{"compound": "Ba3Au2", "space_group": "R-3c, #167", "method": "DFT (r2SCAN)", "heat of formation [eV atom⁻¹]": -0.65}
{"compound": "CaTi(PO4)2", "space_group": "C2/c", "method": "DFT (r2SCAN)", "heat of formation [eV atom⁻¹]": -2.92}
{"compound": "Ni3InAs", "space_group": "Pbcm, #57", "method": "DFT (r2SCAN)", "heat of formation [eV atom⁻¹]": -0.21}
{"compound": "CaMg8Zn4", "space_group": "I4/mmm, #139", "method": "DFT (r2SCAN)", "heat of formation [eV atom⁻¹]": -0.12}
{"compound": "YBiO2Se", "space_group": "P21/m", "method": "DFT (r2SCAN)", "heat of formation [eV atom⁻¹]": -2.22}
{"compound": "LaMg2AuGa", "space_group": "I4mm, #107", "method": "DFT (r2SCAN)", "heat of formation [eV atom⁻¹]": -0.60}
{"compound": "NaTl2YCl6", "space_group": "R-3", "method": "r2SCAN+rVV10", "heat of formation [eV atom⁻¹]": -2.02}
{"compound": "Ti5MoZn2", "space_group": "I4/mmm, #139", "method": "DFT (r2SCAN)", "heat of formation [eV atom⁻¹]": -0.14}